Simulation summary

PBEsol run on amorphous SiO2 with a surface OH density of 4.1 nm⁻², band of the antisymmetric C-H stretch of CH3 bonded to N (mixed with the symmetric C-H stretch of CH3 bonded to C; antisymmetric C-H stretch of CH2 bonded to C and N; the lower in wavenumber of 2 such; one mode per cell) at the reacting site after the step (O)2Hf(NEtMe)2* + H2O → (O)2Hf(NEtMe)(OH)* + HNEtMe (earlier: Hf(NEtMe)4 binds at O-H and loses NEtMe as HNEtMe, then the grafted group loses NEtMe as HNEtMe to another O-H), cell covering 1.5 square nanometres (remark: such values missed their lab check in r2SCAN+rVV10; one small patch, and a learned potential made the glass; the product may have lower forms) finished: harmonic wavenumber = 2945 cm-1
RPBE//r2SCAN+rVV10 run on chlorinated α-Al2O3(0001), with 5.1 terminal Cl and 5.1 bridging OH per nm², reaction O-H* + Ti(OiPr)4 → O-Ti(OiPr)3* + iPrOH (first ligand exchange), 1.37 nm² cell (remark: r2SCAN+rVV10 missed its lab check on barriers; a higher saddle may lie on the way; a lower path may exist; the saddle covers only a later part of the step) finished: activation barrier (from an intermediate) = 5.78 eV, transition-state energy (relative to the separated reactants) = 5.18 eV
a mean-field microkinetic model on r2SCAN+rVV10//rev-vdW-DF2 (worse than guessing on published processes) run on AB-type thermal ALD of Cu on Cu(111) (A = [CuCl]3, B = (CH3)2NNH2), doses: 10 Pa for 2 s then 100 Pa for 10 s, with 5 s purges (remark: this model missed its lab check; growth may be false or begin too cold, as the functionals may put it too far downhill; no growth of Cu) finished: net Cu growth per cycle (100 °C) = 0.00 atoms/nm², net Cu growth per cycle (200 °C) = 0.00 atoms/nm², net Cu growth per cycle (300 °C) = 0.0086 atoms/nm²
r2SCAN run on CdTe (F-43m) with P on 3.12% of the Te sites (4.5×10²⁰ cm⁻³), periodic array of neutral dopants, at the undoped r2SCAN+rVV10 lattice, no spin-orbit coupling (remark: the same calculation in HSE06 missed its lab check) finished: rise of the absorption edge = 0.211 eV, optical effective mass of the holes = 0.628 m_e, unscreened plasma energy = 0.996 eV
rev-vdW-DF2 run on substitutional Te on the S sublattice next to an adjacent V_S in the same S sublayer of unsupported monolayer 2H-WS2 (remark: not checked against measurements) finished: binding energy (positive if they attract) (between neutral defects) = 0.05 eV
ωB97X-D3(BJ) run on gas-phase protolysis Ru(Me-amd)2(CO)2 + N2H4 → Ru(Me-amd)(NH2NH)(CO)2 + HMe-amd, HMe-amd: N,N'-dimethylacetamidine, Me-amd: N,N'-dimethylacetamidinate finished: Ru-N distance (new bond in the first product) = 2.04 Å, Ru-N Mayer bond order (new bond in the first product) = 1.19, Hirshfeld charge on the Ru in the first product = 0.39 e, H-N distance (new bond in the second product) = 1.00 Å, H-N Mayer bond order (new bond in the second product) = 0.97
r2SCAN on HSE06 geometries run on monoclinic HfO2, N(O)-Ca(Hf) pair, charge 0, spin 1/2, on the O site with 3 Hf at a mean 2.08 Å, about C1 symmetry, nucleus: O with 4 Hf at 2.15 to 2.27 Å, 3.6 Å from the atom with the most spin finished: quadrupole coupling eQVzz/h of ¹⁷O = -0.81 MHz, net spin on the atom (in its Voronoi cell) = 0.005 electrons
HSE06 band edges on the r2SCAN+rVV10 line-up run on wurtzite Zn0.67Mg0.33O(0001) capacitor with Zr(0001) electrodes under short-circuit boundary conditions, hcp zirconium contacts strained to fit a film 8 cation layers thick, ordered alloy with the less common cation in zigzag chains, single polarization domain (remark: this method missed its lab check; an interface reacted; carriers spilled into the film in r2SCAN+rVV10, so barriers and fields reflect a pinned band edge, not the interface) finished: electron barrier (interface that the polarization points away from) = -0.54 eV, electron barrier (interface that the polarization points toward) = 0.41 eV, hole barrier (interface that the polarization points away from) = 3.97 eV, hole barrier (interface that the polarization points toward) = 3.02 eV
harmonic transition-state theory on optB88-vdW//rev-vdW-DF2 run on elementary step Ir(acac)3* → Ir(CH3C(O)CC(CH3)O)(acac)2* + H* on Ir(111) with 23.0 B nm⁻² preadsorbed, 1.61 nm² cell, acac: acetylacetonate (remark: the same calculation in rev-vdW-DF2 missed its lab check on clean surfaces' barriers; the layer has a lower arrangement that the search missed; the barrier may be too high, as the path starts above the reactants' lowest state; the search may have missed a lower arrangement of the layer; may be too fast, as any rise to the separated fragments isn't counted) finished: log10 of the forward rate constant in s⁻¹ (200 °C) = -3.7, log10 of the forward rate constant in s⁻¹ (300 °C) = -1.0, log10 of the forward rate constant in s⁻¹ (400 °C) = 0.9, log10 of the reaction probability per collision from the gas (300 °C) = -2.8
r2SCAN-D4//ωB97X-D3(BJ) run on gas-phase dissociation YCl2(NEt2) → YCl2 + NEt2 (remark: not checked against measurements) finished: bond dissociation energy at 0 K = 3.62 eV
HSE06 run on N on O's site near the interface of amorphous HfO2 on amorphous In2O3, 2.3 Å into the amorphous In2O3 from interface 1 (remark: one site in one model; shallow levels aren't counted; includes a wider rearrangement of the stack; a more oxidized form may be more stable) finished: stable charge with the Fermi level at the VBM of amorphous In2O3 = 5 e, stable charge with the Fermi level at the CBM of amorphous In2O3 = 2 e
HSE06 run on ordered AlSb0.125As0.875 [#216], vanadium dopant on an Al site, ordered alloy, 16e site, first shell of 3 As and 1 Sb atoms, mean neighbour distance 2.49 Å (remark: this method missed its lab check on levels) finished: zero phonon line (hole capture at charge -1) = 1.48 eV, relaxation energy (hole capture at charge -1) = 0.19 eV, mean phonon energy (hole capture at charge -1) = 30 meV, lower bound on the Huang Rhys factor (hole capture at charge -1) = 6.4, classical barrier to nonradiative capture (hole capture at charge -1) = 2.18 eV, emission peak if radiative (hole capture at charge -1) = 1.29 eV
r2SCAN run on amorphous ternary oxide containing indium and zinc in a mole ratio of 5 to 1, O atom (bonded to 3 In; 3.33 Å from the defect) at interstitial H (charge -1; as H on metal; nearest metals In at 1.8 Å, In at 1.9 Å, Zn at 2.2 Å, Zn at 3.5 Å and In at 3.5 Å) (remark: such values missed their lab check; a learned potential made the glass; usually not the lowest form at this charge) finished: quadrupole coupling C_Q of ¹⁷O = 5.53 MHz, field-gradient asymmetry η = 0.46
HSE06 run on 4H-SiC, Be(Si), 4H polytype, charge -1, spin 1/2, on the hexagonal site of Si, about Cs symmetry, nucleus: C with 1 Be at 1.83 Å and 3 Si at 1.84 to 1.85 Å, 3.23 Å from the atom with the most spin finished: principal ¹³C hyperfine value (smallest in size) = 3.83 MHz, principal ¹³C hyperfine value (middle in size) = 4.28 MHz, principal ¹³C hyperfine value (largest in size) = 14.4 MHz, core-polarization part of the isotropic ¹³C hyperfine coupling = -3.44 MHz
PBEsol ΔSCF on r2SCAN+rVV10 geometries run on bare (0001)-oriented cobalt surface, N atom (in C2H6N; bonded to 2 C, and to 2 Co of the surface) of the adsorbed product of the step Ti(NMe2)4 → Ti(NMe2)3* + NMe2*, surface coverage 1.19 nm⁻² (remark: its lab check passed, but had no case like this; the product may have lower forms) finished: core-level N 1s binding energy (from the Fermi level, calibrated to one measured line) = 398.24 eV
r2SCAN+rVV10 run on (01-12) face of α-AlF3 after addition of one AlF3 formula unit, reaction Al* + 3 F* + NH3(g) → AlF2(NH2)(g) + HF(g) at the added Al atom (originally bonded to 5 F), simulation cell with a 1.92 nm² cross-section parallel to the surface (remark: this method missed its lab check on which materials etch) finished: overall reaction energy per atom removed = 4.37 eV
r2SCAN with half a core hole run on amorphous In-Ga-Zn oxide (In:Ga:Zn = 5:1:6), mean spectrum of 8 random O atoms, defect-free, quenched sample 5, 1 eV broadening, energy scale calibrated to ZnO's measured peak (remark: such values missed their lab check; a learned potential made the glass) finished: onset of the O K-edge absorption (where the cross-section reaches 0.25 Mb) = 531.29 eV, centroid of the O K-edge absorption (over 528 to 548 eV) = 538.59 eV, peak energy of the O K-edge absorption (1st of 2 peaks) = 533.8 eV, peak energy of the O K-edge absorption (2nd of 2 peaks) = 537.9 eV
r2SCAN on r2SCAN+rVV10 geometries run on (0001) face of ruthenium with 25% of its hcp hollows filled by oxygen in a 2×2 superstructure, C atom (bonded to 3 H and C; C-C 1.52 Å) of intact adsorbed ZnEt2, surface coverage 0.57 nm⁻² (remark: at best metastable, as a reacted form is lower) finished: Bader charge of C (ground state) = -0.01 e, Bader charge of C (with the core hole, counting its charge) = -1.08 e, adsorbate's gain of Bader electrons with the core hole (which overstates the charge transfer) = 0.38
RPBE on rescaled rev-vdW-DF2 geometries run on inward diffusion of N at the Al-terminated Al3Ta(110) surface, the most weakly bound atom of an adsorbed layer of 4.3 N atoms/nm² (3 per cell), with the others left on the surface, from its most stable site on the surface to that up to 2.15 Å deep (remark: not checked against measurements) finished: overall barrier (without zero-point energy) = 1.13 eV
r2SCAN+rVV10//rev-vdW-DF2 run on AlH2Cl* → AlHCl* + H* over the clean Al-terminated D023-ZrAl3(110) surface (remark: the same calculation in rev-vdW-DF2 missed its lab check) finished: activation barrier from the adsorbed reactant = 0.41 eV, energy of the transition state relative to the gas-phase reactant = -1.99 eV
PBEsol on HSE06 geometries run on diamond-cubic Ge [#227], Zn(i), a = a_exp, q = +1, S = 1/2, nearly Td (remark: probably depends on the cell's size) finished: net spin on all the Ge atoms = 0.81 electrons, net spin on all the Zn atoms = 0.19 electrons
HISS run on beta-Si3N4, H(i)-Ti(Si) pair, M_tot = 1 μ_B at q = -2, M_tot = 0 μ_B at q = -3, metastable state at q = -2 (remark: a lower electronic state was found; the pair isn't bound at some charges; such values missed their lab check) finished: vertical photoionization energy (electron release from charge -3) = 1.91 eV, vertical emission energy if radiative (hole capture at charge -3) = 4.72 eV
r2SCAN run on cubic diamond (C), C(i)-As(C) pair, lowest-energy configuration for each charge state finished: lowest principal value of the elastic dipole (positive if it expands the crystal) (charge 0) = 35.5 eV, middle principal value of the elastic dipole (positive if it expands the crystal) (charge 0) = 47.9 eV, highest principal value of the elastic dipole (positive if it expands the crystal) (charge 0) = 96.0 eV
RPBE//rev-vdW-DF2 run on AlH(CH3)2 on Al/Sc-terminated Al3Sc(111) with preadsorbed acac (2.5 nm⁻²), 2.03 nm² cell, acac: acetylacetonate (remark: the same calculation in rev-vdW-DF2 missed its lab check on clean surfaces) finished: adsorption energy (negative if bound) = -0.65 eV
r2SCAN run on amorphous Ga-Zn oxide (Ga:Zn = 2:1), Ga atom (bonded to 4 O; 3.75 Å from the defect) at an O vacancy with one H 2.2 Å away (charge -1; as H on metal; the missing O was bonded to 2 Ga and 1 Zn; the metals nearest to the vacant site are Ga at 1.2 Å, Zn at 1.9 Å, Ga at 2.4 Å, Ga at 2.7 Å and Zn at 3.1 Å) (remark: not checked against measurements; a learned potential made the glass; metals trap two of the electrons; without the cell's charged background, about 0.2 eV higher per unit of positive charge; with the core hole its sign may differ) finished: initial-state Ga 1s binding-energy shift (relative to its element's mean in the defect-free film) = 0.12 eV, initial-state Ga 1s binding-energy shift (relative to the same atom without the defect) = 0.30 eV
PBEsol run on Al/Ta co-substituted Pca2₁ Hf0.5Zr0.5O2 (Al on 6.25% of cation sites, Ta on 6.25% of cation sites), epitaxially strained to the (001) plane of the polar phase at 0% biaxial strain, in its own lowest-energy orientation, single Hf14Zr14Al2Ta2O64 SQS (remark: not checked against measurements) finished: energy relative to the polar Pca21 film = 0.0 meV per formula unit
r2SCAN run on MgAl2O4 [#227], spinel lattice, [11-2] shear in the (111) plane, with all other stresses relaxed (remark: this method missed its lab check; in r2SCAN an instability sets in before the peak) finished: ideal shear strength (first peak of the true stress) = 25.0 GPa, ratio of the ideal strength to the shear modulus = 0.320
PBEsol + harmonic transition-state theory on rescaled r2SCAN geometries and vibrations run on additional B atom in a-Ti35Si22N43, averaged over structural models, excluding tunneling (remark: not checked against measurements; a most stable site has a host atom moved to another place, and a lower one may have been missed; an unconverged hop may be higher; for H in metallic glasses such barriers are mostly above the measured ones; a learned potential made the glass; may be off by several orders of magnitude) finished: log10 of the diffusivity in m²/s (25 °C) = -40.7, log10 of the diffusivity in m²/s (100 °C) = -33.8, log10 of the diffusivity in m²/s (400 °C) = -21.7
RPBE + transition-state theory with a kT/h prefactor run on an O vacancy near the interface of amorphous La2O3 on amorphous SiO2, 1.2 Å into the amorphous SiO2 from interface 1, total charge 0, reaction: Si-Si + H2 → Si-H + H-Si (remark: one path at one site in one model; may include a change elsewhere in the stack; not checked against measurements) finished: log10 of the zero-point-corrected forward rate per second (at 125 °C) = -15.7, log10 of the zero-point-corrected forward rate per second (at 400 °C) = -3.8, log10 of the zero-point-corrected reverse rate per second (at 125 °C) = -13.6, log10 of the zero-point-corrected reverse rate per second (at 400 °C) = -2.5
HSE06 run on ordered Ga0.75Al0.25P [#215], Li(Al), ordered alloy (remark: a charge may not be stable) finished: transition level above valence band (+4/0) = 0.16 eV, transition level below conduction band (+4/0) = 2.13 eV
HSE06//r2SCAN+rVV10 run on rearranged configuration of clean monoclinic ZrO2(001) after F-for-O substitution (2.8 O nm⁻², 2 F per O), reaction O(surface) + F2(g) → 2 F(surface) + 1/2 O2(g), simulation cell with a 1.07 nm² cross-section parallel to the surface (remark: not checked against measurements) finished: mean reaction energy (from zero up to this coverage) = -5.70 eV
ωB97M-V//ωB97X-D3(BJ) run on the gas-phase protolysis SnHCl3 + H2 → SnH2Cl2 + HCl finished: reaction enthalpy at 298 K = 64.6 kJ/mol, Gibbs energy of reaction at 100 °C and 1 bar = 54.5 kJ/mol, Gibbs energy of reaction at 200 °C and 1 bar = 51.9 kJ/mol, Gibbs energy of reaction at 300 °C and 1 bar = 49.4 kJ/mol, Gibbs energy of reaction at 400 °C and 1 bar = 47.1 kJ/mol